[transition-state theory on ωB97M-V//r2SCAN+rVV10] amorphous Al2O3 with 7.2 OH per nm², GaCl3 adsorbed on a full inhibitor layer of (dimethylamino)trimethylsilane (bound by SiMe3(NMe2) + H* → SiC3H9* + C2H7N; 2.7 per nm²), 1.11 nm² cell (remark: not checked against measurements; one patch of a glass that a learned potential made; the slab has a lower form; with estimated vibrations): activation energy of non-dissociative desorption at 250 °C (Arrhenius) = 1.47 eV, lg(k_des/s⁻¹), molecular desorption, T = 150 °C = 0.5, lg(k_des/s⁻¹), molecular desorption, T = 250 °C = 3.9, lg(k_des/s⁻¹), molecular desorption, T = 350 °C = 6.1
[transition-state theory on HSE06-D3(BJ)//r2SCAN+rVV10] amorphous HfO2 with 6.7 OH/nm², tetrakis(dimethylamido)titanium adsorbed, A = 1.19 nm² per cell (remark: not checked against measurements; includes a rearrangement of the surface; one patch of a glass that a learned potential made): activation energy of non-dissociative desorption at 250 °C (Arrhenius) = 1.57 eV, lg(k_des/s⁻¹), molecular desorption, T = 150 °C = 3.7, lg(k_des/s⁻¹), molecular desorption, T = 250 °C = 7.3, lg(k_des/s⁻¹), molecular desorption, T = 350 °C = 9.7, lg(k_des/s⁻¹), molecular desorption, T = 450 °C = 11.5
[transition-state theory on rev-vdW-DF2//r2SCAN+rVV10] clean Mo(110) surface, imidazole adsorbed, A = 1.12 nm² per cell (remark: this method missed its lab check on desorption): activation energy of non-dissociative desorption at 250 °C (Arrhenius) = 2.27 eV, lg(k_des/s⁻¹), molecular desorption, T = 150 °C = -8.5, lg(k_des/s⁻¹), molecular desorption, T = 250 °C = -3.3, lg(k_des/s⁻¹), molecular desorption, T = 350 °C = 0.2, lg(k_des/s⁻¹), molecular desorption, T = 450 °C = 2.7
[transition-state theory on rev-vdW-DF2//r2SCAN+rVV10] clean Ru(0001) surface, RuO4 adsorbed on a full inhibitor layer of (dimethylamino)trimethylsilane (bound by SiMe3(NMe2) → SiC5H14N* + ½ H2; 1.9 per nm²), A = 1.57 nm² per cell (remark: not checked against measurements; the inhibitors move aside, over an unknown barrier; with estimated vibrations): activation energy of non-dissociative desorption at 250 °C (Arrhenius) = 2.08 eV, lg(k_des/s⁻¹), molecular desorption, T = 150 °C = -7.0, lg(k_des/s⁻¹), molecular desorption, T = 250 °C = -2.3, lg(k_des/s⁻¹), molecular desorption, T = 350 °C = 0.9